{"formula": "tetragonal K2CdTiO4", "sg": "I-4", "case": "strained +3.38% in shear between [001] and [110]", "xc": "DFT-r2SCAN", "mean distance to the nearest neighbour [Å]": 2.085, "shortest distance from O to its first shell of neighbours [Å]": 1.821, "longest distance from O to its first shell of neighbours [Å]": 1.829}
{"formula": "trigonal Zn2Hg2SSe3", "sg": "P3m1", "case": "lattice parameters set to Cd2Hg2SSe3 values", "xc": "DFT-PBEsol", "mean distance to the nearest neighbour [Å]": 2.545, "mean distance from the Zn site to its 4 nearest neighbours [Å]": 2.562}
{"formula": "C2H6Br5SeTa", "sg": "Cmc21", "case": "on the lattice of C2H6Cl5SeTa", "xc": "r2SCAN+D3(BJ)", "mean distance to the nearest neighbour [Å]": 1.689, "mean distance from the Br site to its first shell of neighbours [Å]": 2.454}
{"formula": "tetragonal Sr5Ag", "sg": "P4/mmm", "case": "(100) plane strained biaxially by +2%, remaining dimensions unchanged", "xc": "DFT-r2SCAN", "mean distance to the nearest neighbour [Å]": 3.779, "shortest distance from Sr to its first shell of neighbours [Å]": 3.468, "longest distance from Sr to its first shell of neighbours [Å]": 4.437}